compound & space group & theory & mean net atomic charge of Hf from Bader analysis [e] & mean net atomic charge of Pt from Bader analysis [e] & mean net atomic charge of Cu from Bader analysis [e] \\
\hline
Cu1 Hf2 Pt9 & No. 123 & DFT-r2SCAN & 2.00 & -0.49 & 0.45 \\